When gaseous TiCl3(OAc) (name: (acetato)trichlorotitanium) is calculated with binary-encounter-Bethe (BEB) theory on Hartree-Fock orbitals with an ωB97M-V threshold (remark: not checked against measurements; Hartree-Fock's electronic state may differ from DFT's), the electron-impact total ionization cross section (TICS) at 100 eV is 17.6 Å², the electron-impact total ionization cross section (TICS) at 200 eV is 14.4 Å², the electron-impact total ionization cross section (TICS) at 500 eV is 8.62 Å² and the electron-impact total ionization cross section (TICS) at 1000 eV is 5.27 Å².